Simulation summary

## hexagonal Al1 B1 Ba1 F2 O3 (No. 190), oxygen-on-fluorine antisite (O_F)
r2SCAN with HSE06 band edges results
luminescence band width at 300 K for capture of an electron by the defect with charge 0: 0.83 eV

## B-type Sc2O3, magnesium at the scandium position (Mg_Sc), 4i site at (0.47, 0, 0.18)
r2SCAN with HSE06 band edges results
luminescence band width at 300 K for capture of an electron by the defect with charge 0: 0.72 eV

## NaCaSiO3(OH) (P21), Na on Ca's site
r2SCAN with HSE06 band edges results
remark: further charges may be stable
luminescence band width at 300 K for capture of an electron by the defect with charge 0: 1.00 eV

## chalcopyrite BeSnP2, tin vacancy (V_Sn)
r2SCAN with HSE06 band edges results
remark: further charges may be stable
luminescence band width at 300 K for capture of an electron by the defect with charge +1: 0.32 eV